First-principles data

Calculations on a Zn atom (bonded to 5 O; 3.78 Å from the defect) at an O vacancy holding two H (charge 0; as two H on metals; the missing O was bonded to 4 In; nearest metals In at 2.1 Å, In at 2.3 Å, In at 2.3 Å, In at 2.5 Å and Zn at 3.5 Å) in a-InGaZnO₄ at a low density of 5.53 g/cm³ with LAK on r2SCAN geometries (remark: such values missed their lab check; a learned potential made the glass; the structure isn't a minimum in HSE06; the sign means little, as η is near 1) yield a quadrupole coupling C_Q of ⁶⁷Zn of -6.4 MHz.